Simulation summary

Tm4Mn12Ge in Im-3m | DFT (PBE) | energy of formation: 0.15 eV/atom
SrRu2SnO6 in Fm-3m | DFT (PBEsol) | lattice constant a: 7.824 Å | density: 6.997 g/cm³ | mean distance to the nearest neighbour: 2.118 Å